r2SCAN+rVV10 gives a surface N atom (bonded to 5 Ti, and to Al of the adsorbate; level with the adsorbate-free surface's top heavy atom) beside the adsorbed product of the step AlCl3 → AlCl2* + Cl* on clean (100) surface of TiN (adsorbed at a surface density of 0.86 × 10¹⁴ per cm²) (remark: the product may have lower forms) a shortest N-Ti bond distance of 2.13 angstrom, a longest N–Ti bond of 2.26 angstrom and a bond length between surface N and adsorbate Al of 2.00 angstrom.